Relaxed structures from a DFT study of these cases:
- a layer of atomic O on the stepped Ir(211) surface; 15.1 O atoms/nm²
- subsurface interstitial O under the stepped Ir(211) surface
- inward diffusion of O at the stepped Ir(211) surface
- outward diffusion of O at the stepped Ir(211) surface
- the transition state for diffusion of O into the stepped Ir(211) surface

They can include metastable forms, forms that only their symmetry keeps from distorting, and reference structures, such as a clean host or a free molecule. Many lattices were held, and may come from another functional. Learned potentials proposed many of the starting structures, and made any amorphous part.

A slab (56 Ir and 11 O atoms), relaxed in rev-vdW-DF2 with the first 16 atoms held:
67
Lattice="8.6346 0 0 -1.7269 8.4602 0 0 0 23.7" pbc="T T F"
Ir 4.317 1.762 5.5
Ir 6.044 3.878 5.5
Ir -0.864 5.993 5.5
Ir 0.864 8.108 5.5
Ir 6.908 1.41 6.288
Ir 0 3.525 6.288
Ir 1.727 5.64 6.288
Ir 3.454 7.755 6.288
Ir 0.864 1.058 7.076
Ir 2.59 3.173 7.076
Ir 4.317 5.288 7.076
Ir 6.044 7.403 7.076
Ir 3.454 0.705 7.865
Ir 5.181 2.82 7.865
Ir 6.908 4.935 7.865
Ir 0 7.05 7.865
Ir 6.081 0.325 8.637
Ir 7.786 2.435 8.611
Ir 0.871 4.575 8.633
Ir 2.631 6.691 8.608
Ir 1.738 2.12 9.427
Ir 3.451 4.219 9.427
Ir 5.206 6.327 9.442
Ir -1.707 8.447 9.443
Ir 4.343 1.741 10.156
Ir 6.015 3.878 10.225
Ir -0.843 5.991 10.234
Ir 0.849 8.129 10.191
Ir -0.161 3.439 10.913
Ir 1.783 5.814 10.902
Ir 6.906 1.382 10.98
Ir 3.48 7.771 10.982
Ir 0.877 1.048 11.837
Ir 2.81 2.999 11.825
Ir 4.325 5.281 11.827
Ir 6.053 7.4 11.794
O 1.292 4.235 12.003
Ir 3.491 0.632 12.614
Ir 5.26 2.808 12.616
Ir 0.022 7.002 12.614
Ir 6.941 4.928 12.654
Ir 6.07 0.33 13.376
Ir 7.814 2.448 13.386
Ir 2.62 6.667 13.386
Ir 0.821 4.602 13.943
Ir -0.002 0.1 14.232
Ir 1.821 2.063 14.192
Ir 3.515 4.168 14.179
Ir 5.1 6.331 14.196
Ir 4.35 1.651 14.936
Ir 0.906 8.094 14.913
Ir 6.041 3.896 14.988
Ir -0.855 6.01 15.241
O 6.273 7.22 15.613
Ir 6.972 1.517 15.785
Ir 3.373 7.674 15.782
O 1.561 2.421 16.085
O 3.119 4.435 16.059
Ir 0.016 3.562 16.304
Ir 1.672 5.691 16.257
O 5.244 2.629 16.422
O 6.963 4.746 16.598
O 0.201 7.147 16.564
O 6.385 0.053 16.93
O 7.914 2.132 17.373
O 2.844 6.778 17.389
O 0.891 4.615 17.702

A slab (56 Ir and 11 O atoms), relaxed in rev-vdW-DF2 with the first 16 atoms held:
67
Lattice="8.6346 0 0 -1.7269 8.4602 0 0 0 23.7" pbc="T T F"
Ir 4.317 1.762 5.5
Ir 6.044 3.878 5.5
Ir -0.864 5.993 5.5
Ir 0.864 8.108 5.5
Ir 6.908 1.41 6.288
Ir 0 3.525 6.288
Ir 1.727 5.64 6.288
Ir 3.454 7.755 6.288
Ir 0.864 1.058 7.076
Ir 2.59 3.173 7.076
Ir 4.317 5.288 7.076
Ir 6.044 7.403 7.076
Ir 3.454 0.705 7.865
Ir 5.181 2.82 7.865
Ir 6.908 4.935 7.865
Ir 0 7.05 7.865
Ir 6.068 0.344 8.631
Ir 7.786 2.446 8.614
Ir 0.881 4.561 8.624
Ir 2.616 6.682 8.634
Ir 1.741 2.113 9.423
Ir 3.463 4.221 9.426
Ir 5.196 6.329 9.435
Ir -1.714 8.445 9.423
Ir 4.33 1.76 10.177
Ir 6.04 3.87 10.217
Ir -0.848 5.994 10.218
Ir 0.861 8.1 10.182
Ir 6.924 1.413 10.964
Ir 0.008 3.516 10.966
Ir 1.725 5.622 10.969
Ir 3.447 7.757 10.957
Ir 0.875 1.052 11.796
Ir 2.607 3.181 11.81
Ir 4.307 5.292 11.813
Ir 6.046 7.409 11.773
Ir 3.461 0.708 12.552
Ir 5.204 2.818 12.567
Ir 6.892 4.935 12.583
Ir -0.002 7.036 12.595
Ir 7.8 2.417 13.34
Ir 0.728 4.484 13.307
Ir 2.646 6.837 13.303
Ir 6.072 0.355 13.351
Ir 1.818 2.063 14.132
Ir 0.035 0.097 14.173
Ir 5.127 6.345 14.157
Ir 3.668 4.117 14.296
O 2.114 5.293 14.437
Ir 4.329 1.66 14.909
Ir 0.959 8.102 14.91
Ir 6.093 3.859 14.963
Ir -0.705 5.789 15.038
O 6.469 7.117 15.485
Ir 7.078 1.467 15.746
Ir 3.454 7.727 15.721
O 1.66 2.458 16.029
Ir 0.084 3.523 16.182
O 5.305 2.564 16.387
O 3.48 4.557 16.372
O 0.521 6.796 16.353
O 7.072 4.718 16.515
O 4.867 8.416 16.837
Ir 2.03 5.52 16.975
O 7.933 2.182 17.334
O 2.928 7.082 17.485
O 0.863 4.396 17.83

A slab (56 Ir and 11 O atoms), relaxed in rev-vdW-DF2 with the first 16 atoms held:
67
Lattice="8.6346 0 0 -1.7269 8.4602 0 0 0 23.7" pbc="T T F"
Ir 4.317 1.762 5.5
Ir 6.044 3.878 5.5
Ir -0.864 5.993 5.5
Ir 0.864 8.108 5.5
Ir 6.908 1.41 6.288
Ir 0 3.525 6.288
Ir 1.727 5.64 6.288
Ir 3.454 7.755 6.288
Ir 0.864 1.058 7.076
Ir 2.59 3.173 7.076
Ir 4.317 5.288 7.076
Ir 6.044 7.403 7.076
Ir 3.454 0.705 7.865
Ir 5.181 2.82 7.865
Ir 6.908 4.935 7.865
Ir 0 7.05 7.865
Ir 6.069 0.342 8.631
Ir 7.787 2.447 8.618
Ir 0.881 4.562 8.62
Ir 2.615 6.683 8.637
Ir 1.742 2.111 9.416
Ir 3.462 4.222 9.426
Ir 5.198 6.335 9.433
Ir -1.711 8.446 9.423
Ir 4.332 1.762 10.175
Ir 6.042 3.872 10.217
Ir -0.851 5.993 10.217
Ir 0.862 8.102 10.183
Ir 6.93 1.401 10.962
Ir 0.005 3.516 10.952
Ir 1.721 5.63 10.969
Ir 3.452 7.76 10.958
Ir 0.879 1.06 11.793
Ir 2.612 3.187 11.817
Ir 4.305 5.284 11.814
Ir 6.043 7.409 11.776
Ir 3.456 0.724 12.551
Ir 5.222 2.8 12.559
Ir 6.876 4.94 12.597
Ir -0.003 7.029 12.589
Ir 7.804 2.413 13.339
Ir 0.708 4.473 13.278
Ir 2.641 6.855 13.282
Ir 6.075 0.352 13.378
Ir 1.804 2.087 14.143
Ir 0.046 0.108 14.158
Ir 5.096 6.319 14.152
Ir 3.705 4.061 14.279
O 2.134 5.268 14.4
Ir 4.339 1.601 14.945
Ir 0.916 8.108 14.878
Ir 6.146 3.859 14.985
Ir -0.693 5.793 15.068
O 6.453 7.099 15.43
Ir 7.095 1.494 15.737
Ir 3.406 7.626 15.795
O 1.625 2.452 16.046
O 3.326 4.308 16.206
O 5.338 2.551 16.382
Ir 0.104 3.56 16.415
Ir 1.86 5.593 16.416
O 0.319 6.958 16.42
O 7.072 4.746 16.574
O 4.847 8.415 16.795
O 7.964 2.079 17.379
O 2.925 6.834 17.488
O 1.03 4.564 17.843
